r²SCAN predicts that orthorhombic thorium zinc gallium silicide (Th8Zn5Ga3Si10) [Amm2] has a volume of 21 Å³ per atom.

r²SCAN gives triclinic Al2BeMgSi2N6 [P1] a volume of 10 Å³ per atom.

r²SCAN gives monoclinic copper scandium titanium sulfide (CuScTi2S6) [Cm] (spin-unpolarized) a volume of 19 Å³ per atom.

r²SCAN predicts that cubic chromium telluride (Cr3Te4) [I-43m] has a volume of 26 Å³ per atom.

r²SCAN predicts that HfTiSiSe2 [P4/nmm] has a volume of 19 Å³ per atom.

r²SCAN predicts that monoclinic TiHf17O19N11 [Cm] has a volume of 14 Å³ per atom.

GGA-PBEsol gives tetragonal Sc2KOTe2 [P4/mmm] a volume of 25 Å³ per atom.

r²SCAN+rVV10 predicts that CuAu-I ordered GaInAs2 has a volume of 25 Å³ per atom.